V_O near the SiO₂/Si(001) interface, model 2, 1.4 Å into the Si from interface 1, total charge 0, reaction: Si-Si + NH3 → Si-NH2 + H-Si | r2SCAN + harmonic transition-state theory (remark: one path at one site in one model; the bonds that change differ from those named; may include a change elsewhere in the stack; only H's modes are counted, with one too many at the saddle; no tunnelling; not checked against measurements) | hydrogen/deuterium rate ratio of the forward reaction at 125 °C: 4.0 | hydrogen/deuterium rate ratio of the forward reaction at 400 °C: 2.0 | reverse H/D kinetic isotope effect at 125 °C: 1.5 | reverse H/D kinetic isotope effect at 400 °C: 1.2
amorphous In-Zn mixed oxide with a molar In-to-Zn ratio of 2:1, O atom (bonded to 4 In at 2.11 to 2.22 Å), defect-free, quenched sample 2 | HSE06 on r2SCAN geometries (remark: such values missed their lab check; a learned potential made the glass) | ¹⁷O QCC (C_Q): -2.54 MHz
V_O with 2 added H near the a-Al₂O₃/a-InGa₃Zn₂O₈ interface, 1.2 Å into the amorphous Al2O3 from interface 1 | HISS (remark: one site in one model; includes a wider rearrangement of the stack; not checked against measurements) | total detachment energy of 2 H to free atoms at unchanged charge state +1: 4.18 eV | total detachment energy of 2 H to free atoms at unchanged charge state 0: 4.21 eV | total energy gain from adding 2 free H atoms, with the Fermi level at the bottom of the conduction band of amorphous InGa₃Zn₂O₈: 5.10 eV
non-crystalline Si₃N₄ functionalized with NH₂ at 4.3 groups/nm² and NH at 4.3 groups/nm², surface Si atom (bonded to 3 N, and to F of the adsorbate; 1.3 Å below the adsorbate-free surface's top heavy atom) beside reacted MoF6 (split into F5Mo (on N) and F (on Si)), coverage 0.86 per nm² | HSE06 ΔSCF on r2SCAN+rVV10 geometries (remark: its lab check passed, but had no case like this; one small patch, and a learned potential made the glass; the surface is metastable, as it has a lower form; other products may be lower) | Si 2p3/2 core-electron binding energy (CEBE) from the adsorbate-free substrate's vacuum level on a scale anchored to one measured line: 106.32 eV | Si 2p3/2 chemical shift referenced to the substrate's own Si 2p3/2 line: 1.05 eV
formation of 2 SiH₃* from Si₂H₆* on Mo(110) at a precoverage of 2.9 (CH₃)₃CN nm⁻², 1.75 nm² cell | rev-vdW-DF2 (remark: this method missed its lab check on clean surfaces' barriers; the path may rise further; any barrier to entering the layer is left out; only an estimate, as no saddle converged) | energy of the activated complex relative to the reactant in the gas phase: -0.04 eV
the reaction RhH(CO)2* + H* → Rh(CO)2* + H2* on Al/Rh-terminated RhAl(110) | RPBE//rev-vdW-DF2 (remark: this method puts whole depositions too far uphill) | reaction energy with each species adsorbed separately: 0.13 eV
MeCp–SiI₃ bond cleavage in adsorbed cyclo[C(CH₃)(SiI₃)CHCHCHCH] on Si-terminated PtSi(011) (both fragments adsorbed, axes b < a < c) | harmonic transition-state theory on r2SCAN+rVV10//rev-vdW-DF2 (remark: the same calculation in rev-vdW-DF2 missed its lab check on barriers) | lg(k_fwd/s⁻¹) at 200 °C: 0.6 | lg(k_fwd/s⁻¹) at 300 °C: 3.0 | lg(k_fwd/s⁻¹) at 400 °C: 4.7 | log10 of the reaction probability per gas-surface collision at 300 °C: 0.0
4H-SiC in P63mc, O on C's site next to interstitial H, in its lowest form at each charge | DD-r2SCAN (remark: not checked against measurements) | lowest principal elastic dipole moment at charge -1 and E_F = E_v (positive sign: defect expands the lattice): -7.3 eV | middle eigenvalue of the elastic dipole tensor, charge state -1, E_F at the valence band maximum (positive for lattice expansion): 5.2 eV | largest eigenvalue of the defect force-dipole tensor at charge -1, with the Fermi level at the valence band edge (positive when the defect expands the lattice): 24.3 eV
cubic zinc-blende Al₀.₈₃Sc₀.₁₇N with 12.5% of the cations substituted by In, stress-free, one quasi-random Al34Sc8In6N48 cell | r2SCAN+rVV10 (remark: not checked against measurements) | a-axis length: 4.522 Å
fcc Al(111) surface covered by a thin SiOCH layer quenched from the melt, layer of 52 atoms per nm², mean of 2 samples, 111 Å² surface cell | DFT-r2SCAN (remark: a learned potential made the layer) | mean Al–C bond distance across the interface between added atoms and substrate: 2.00 Å | mean Al–H bond distance across the interface between added atoms and substrate: 1.74 Å | mean Al–O bond distance across the interface between added atoms and substrate: 1.83 Å | mean Al–Si bond distance across the interface between added atoms and substrate: 2.63 Å
gaseous Zr(MeCp), name: (methylcyclopentadienyl)zirconium | PBE0-D3(BJ)//ωB97X-D3(BJ) (remark: not checked against measurements; a ground state's spin is unsure) | ionization energy without geometry relaxation: 5.36 eV | adiabatic ionization energy (AIE): 5.36 eV | VEA: 0.58 eV | adiabatic electron affinity (AEA): 0.61 eV
gaseous NbI2⁻, anion of: niobium diiodide | ωB97M-V//ωB97X-D3(BJ) | multiplicity of the most stable spin state: 5